{"compound": "diamond-cubic Ge", "space_group": "Fd-3m", "system": "Sn on Ge's site, neutral", "method": "DFT-PBEsol", "distance from Sn to Ge (the 4 nearest Ge) [Å]": 2.59}